Simulation summary

formula  space group  case  measured  functional  remark  E_f [eV per atom]
Mn2GeAl  P4/mmm, no. 123  -  -  DFT-LDA  -  -0.12
lutetium manganese carbide Lu5Mn2C7  Cmmm, no. 65  -  -  DFT (PBE)  -  -0.35
RbBaHgBi intermetallic  F-43m, no. 216  -  -  WC  -  -0.59
Pb3Hg2S4Te  Imm2, no. 44  -  -  HSE06 hybrid DFT  -  -0.25
Cu2SnSiP4  I-4, no. 82  -  -  PET-OMAD-S (machine-learned potential)  -  -0.08
In5SbAs4  I4/mmm  -  -  DFT-LDA  -  -0.05
Ni5CuSb2  R-3m  R-3m order with 50% unlike pairs  -  MACE-MPA-0 (machine-learned potential)  -  -0.01
Mo2Co5Ir intermetallic  Amm2, no. 38  -  -  SevenNet-l3i5 (machine-learned potential)  -  -0.11
ScPt2Hg intermetallic  P4/mmm, no. 123  -  -  WC  -  -0.84
Ir2PtNi intermetallic  Pmm2, no. 25  -  -  r2SCAN meta-GGA  -  0.01
Ba2AuO2F  R-3m, no. 166  -  -  DFT (PBEsol)  -  -2.34
InScZnO4  R3m  -  -  DFT (PBEsol)  -  -2.26
ZrAl6  Fm-3m  -  -  PET-MAD-S 1.6 (machine-learned potential)  -  -0.21
Ag2SnSbTe4  P2/m, no. 10  -  -  DFT (PBEsol)  -  -0.13
RuSiO4  Cmmm, no. 65  -  -  WC  doubtful: it includes the strain energy of another functional's geometry  -1.83
Nb3Mo3SnGe  R3  -  -  DFT (PBEsol)  -  -0.25
AlB2-type chromium diboride  P6/mmm, no. 191  -  formation enthalpy = -130 kJ/mol (298 K)  r2SCAN meta-GGA  doubtful: it includes the strain energy of another functional's geometry  -0.31
silver tin telluride AgSn2Te3  Immm, no. 71  -  -  HSE06 hybrid DFT  doubtful: it includes the strain energy of another functional's geometry  -0.21
hafnium zirconium nitride HfZr2N  Cmmm, no. 65  -  -  mBEEF  -  -0.97
tungsten niobium aluminum nitride W3NbAl2N2  P3m1, no. 156  -  -  PET-MAD-S 1.6 (machine-learned potential)  -  -0.29
Ru2GeSi  P21, no. 4  -  -  MACE-MPA-0 (machine-learned potential)  -  -0.47
barium aluminum tin oxide BaAl2SnO6  P4/mmm, no. 123  -  -  rSCAN  doubtful: it includes the strain energy of another functional's geometry  -2.51
yttrium silver telluride YAgTe2  C2/m, no. 12  -  -  DFT-LDA  doubtful: it includes the strain energy of another functional's geometry  -0.87
Ga6AsSb5  Pmm2  -  -  r2SCAN meta-GGA  -  -0.25
IrAgNi2Al4  R-3m  -  -  DFT (PBEsol)  -  -0.54
CuGa2AsS2  I-4m2, no. 119  -  -  r2SCAN meta-GGA  -  -0.59
Ni2Ge3Si  Aem2, no. 39  -  -  DFT-LDA  doubtful: it includes the strain energy of another functional's geometry  -0.27
TiNb5NiPt intermetallic  Pmm2, no. 25  -  -  DFT (PBEsol)  -  -0.30
Zr2BN  Cmcm, no. 63  -  -  PET-OMat-S (machine-learned potential)  -  -1.28
aluminum indium telluride AlInTe3  R3m, no. 160  -  -  r2SCAN meta-GGA  doubtful: it includes the strain energy of another functional's geometry  -0.43
Zr2Ru3Ni  R-3m  -  -  BEEF-vdW  -  -0.38
Ti2Ta2Ru2Co3Ni3  Cm, no. 8  -  -  HSE06 hybrid DFT  doubtful: it includes the strain energy of another functional's geometry  0.00